Computed values

formula	space group	system	theory	result
Ga5Al3O12	Cm	temperature: 300	Boltzmann equation in r2SCAN	r2SCAN direction-averaged lattice thermal conductivity κL at 300 K 18.6 W/mK; lowest principal lattice thermal conductivity at 300 K from the phonon Boltzmann equation with r2SCAN force constants 13.15 W/mK; κL anisotropy (max/min) at 300 K from the r²SCAN phonon BTE 2.08; r2SCAN Boltzmann-equation mean phonon linewidth relative to frequency at 300 K 1.01 %; fractional contribution of intermode tunnelling to κph at T = 300 K from the phonon Boltzmann equation in r2SCAN 2.30 %
ZnCN2	R-3m	-	r2SCAN+rVV10	shear modulus μ 31 GPa; Young modulus 87 GPa
Bi2OS2	P4/nmm	-	r2SCAN	shear modulus μ 27 GPa; Young modulus 71 GPa
CaTi3N4	R-3m	-	PBEsol	net spin moment 0.00 Bohr magnetons per atom
Al5BO5	R3	(10-11) surface plane	r2SCAN	E_surf 1.27 J/m^2
Ag2CdGeS4	I-42m	temperature: 900, bands: hse06, carriers: holes, doping: 19	AMSET without the carriers' screening of phonons (r2SCAN's bands fitted to HSE06's, with spin-orbit coupling)	AMSET hole drift mobility at T = 900 K 3 cm²/Vs; hole mobility μh at 900 K along the second-highest-mobility axis (AMSET) 3 cm²/Vs; polar optical phonon (POP) fraction of intrinsic hole scattering at 900 K 88 %; Fröhlich scattering rate for holes in the pristine material at 900 K 339.0 per ps; AMSET-calculated mobility at 900 K for a hole concentration of 10¹⁹ cm⁻³ 3 cm²/Vs; σ (p = 10¹⁹ cm⁻³, 900 K, AMSET) 5 S/cm
(ClF4)(BF4)	Amm2	(010) surface plane	r2SCAN+rVV10	E_surf 0.12 J/m^2
MgZnGe2P4	I-4	carriers: holes, per-atom: 0.1	r2SCAN	r2SCAN-calculated critical temperature for superconductivity at a hole doping level of 0.1 per atom 2.8 K; r2SCAN superconducting transition temperature from anisotropic theory with 0.1 holes per atom 3.2 K; λ (r2SCAN, 0.1 holes/atom) 0.54; r2SCAN logarithmically averaged phonon energy ħω_log at a doping of 0.1 holes per atom 17.8 meV
Cs5Ta4ReOF28	P1	-	r2SCAN+rVV10	calculated energy band gap 1.73 eV
kagome metal CsTi3Bi5	-	-	phonons alone in PBEsol, at 300 K	electron mean free path λ (300 K) 8.8 nm
W3MoOs4	P-6m2	-	r2SCAN	density ρ 19.61 g/cm3; cohesive energy of the solid 7.62 eV/atom; density of states at the Fermi level 0.712 per eV per atom
ZrBeB	P63/mmc	(20-23) surface plane	r2SCAN	E_surf 2.63 J/m^2